- NiFe2Se4 [C2/m], -2.25% biaxial strain in the (001) plane: LDA density of states within about 0.2 eV of the Fermi level 0.974 states/eV per atom, spin polarisation near the Fermi level -39.80 %, largest spin moment on one atom 1.729 μB
- TiAl3-type Pd3In [I4/mmm], -3% biaxial strain in the (001) plane, other dimensions held: PBEsol density of states within about 0.2 eV of the Fermi level 0.469 states/eV per atom, mean Fermi velocity 5.742 10⁵ m/s, energy relative to the unstrained cell 36.38 meV/atom, mean in-plane stress, positive in tension -12.96 GPa
- Ti [P6/mmm], +1.2% shear strain between [11-20] and [1-100]: HSEsol density of states within about 0.2 eV of the Fermi level 0.483 states/eV per atom, mean Fermi velocity 2.438 10⁵ m/s, energy relative to the unstrained cell 0.457 meV/atom, shear stress 0.794 GPa
- rhombohedral Sb₂Te₃ (diantimony tritelluride) [R-3m], constrained to the Pt₂Te₃ lattice: HSE06+D3(BJ) (remark: doubtful) density of states within about 0.2 eV of the Fermi level 0.325 states/eV per atom